Simulation summary

[BEEF-vdW] Cu2Ni4Pd [No. 8] (remark: doubtful: it includes the strain energy of another functional's geometry): ΔH_mix relative to Cu2Pd5 (C2/m) and Cu2Ni5 (C2/m) = 21.38 meV/atom